Computed values

| Formula | Symmetry | Case | Theory | Remark | Result |
|---|---|---|---|---|---|
| BeCN2 | I-4m2 | - | MN15-L | doubtful | hole mass (harmonic mean over directions) 0.755 m_e |
| Sr3PbO4 | Amm2 | - | r²SCAN+rVV10 | - | hole mass (harmonic mean over directions) 0.309 m_e; highest zone-centre vibration of the computed cell 292.4 cm⁻¹ |
| ZnAg2SiS2Te2 | No. 5 | - | vdW-DF-C09 | doubtful | hole mass (harmonic mean over directions) 0.871 m_e |
| NiSr2BaSi2O8 | No. 164 | - | GGA-PBEsol | doubtful | hole mass (harmonic mean over directions) 3.743 m_e |
| SnCd2SiP4 | No. 121 | - | r²SCAN | doubtful | hole mass (harmonic mean over directions) 0.203 m_e |
| scandium vanadium oxide (ScVO4) | No. 63 | - | PBEsol+U | doubtful | hole mass (harmonic mean over directions) 1.934 m_e |
| barium hafnium titanium oxide (Ba3HfTi2O9) | No. 164 | - | GGA-PBEsol | doubtful | hole mass (harmonic mean over directions) 1.186 m_e |
| lutetium tungsten nitride (LuWN3) | No. 6 | - | EV93 | - | hole mass (harmonic mean over directions) 0.421 m_e |
| CaPbSSe | R3m | - | mTASK | - | hole mass (harmonic mean over directions) 0.330 m_e |
| ordered PtI1.25Br0.75 | No. 1 | - | r²SCAN | doubtful | hole mass (harmonic mean over directions) 2.267 m_e |
| AgLiBeGeS4 | No. 82 | - | r²SCAN | doubtful | hole mass (harmonic mean over directions) 0.935 m_e |
| SnCsTe2S | No. 1 | - | LDA | - | hole mass (harmonic mean over directions) 0.502 m_e |
| Sr3AsSb | Pmmn | - | r²SCAN | - | hole mass (harmonic mean over directions) 0.934 m_e |
| InGaS2 | Pmn21 | - | r²SCAN+D4 | - | hole mass (harmonic mean over directions) 0.694 m_e |
| strontium copper bismuth telluride (SrCuBiTe3) | No. 11 | - | AK13 | doubtful | hole mass (harmonic mean over directions) 1.023 m_e |
| N4S5 | No. 4 | - | r²SCAN+D3(BJ)-ATM | doubtful | hole mass (harmonic mean over directions) 2.195 m_e |
| rhombohedral NbKO3 | No. 160 | - | LDA | doubtful | hole mass (harmonic mean over directions) 1.427 m_e |
| NaCsAsH | No. 156 | - | r²SCAN | - | hole mass (harmonic mean over directions) 1.323 m_e |
| TaBiSrBaO6 | No. 146 | - | AM05 | doubtful | hole mass (harmonic mean over directions) 0.538 m_e |
| BiGa2Cs2AsO | No. 8 | - | r²SCAN | doubtful | hole mass (harmonic mean over directions) 0.328 m_e |
| MgZnHg2SeTe3 | Pmm2 | - | r²SCAN-L | - | hole mass (harmonic mean over directions) 0.133 m_e |
| K2TeBr4I2 | C2/m | - | r²SCAN | - | hole mass (harmonic mean over directions) 1.260 m_e |
| Tl2Li2STe3 | No. 5 | - | r²SCAN | - | hole mass (harmonic mean over directions) 0.295 m_e |
| Hg3NCl3 | Pm | - | GGA-PBEsol | - | hole mass (harmonic mean over directions) 1.190 m_e; shear modulus (Hill average) 5.91 GPa; Young's modulus (Hill average) 16.67 GPa; Poisson's ratio (Hill average) 0.410; longitudinal speed of sound in a polycrystal 2.344 km/s |
| BaSrAsCl | No. 160 | - | GGA-PBEsol | doubtful | hole mass (harmonic mean over directions) 0.670 m_e |
| Hf-Au-Al compound HfAuAl | No. 216 | - | WC | doubtful | hole mass (harmonic mean over directions) 1.083 m_e |
| strontium lithium antimonide (SrLiSb) | No. 187 | - | optB88-vdW | - | hole mass (harmonic mean over directions) 0.400 m_e; shear modulus (Hill average) 23.24 GPa; Young's modulus (Hill average) 56.46 GPa; elastic constant C11 77.99 GPa; elastic constant C12 18.98 GPa |
| TiHfSi2S8 | No. 119 | - | r²SCAN | - | hole mass (harmonic mean over directions) 0.976 m_e; highest zone-centre vibration of the computed cell 602.6 cm⁻¹ |
| rubidium gold selenide (RbAuSe) | No. 63 | constrained to the CsAuSe lattice | r²SCAN | - | hole mass (harmonic mean over directions) 0.928 m_e |
| barium strontium cadmium sulfide (Ba2SrCdS4) | No. 65 | - | mTASK | doubtful | hole mass (harmonic mean over directions) 0.669 m_e |
| magnesium cadmium zinc telluride (MgCdZnTe3) | No. 160 | - | LMBJ | - | hole mass (harmonic mean over directions) 0.411 m_e |
| potassium nitride (KN3) | No. 166 | - | GGA-PBEsol | - | hole mass (harmonic mean over directions) 2.176 m_e; shear modulus (Hill average) 4.39 GPa; Young's modulus (Hill average) 12.20 GPa; elastic constant C11 22.28 GPa; elastic constant C12 10.65 GPa |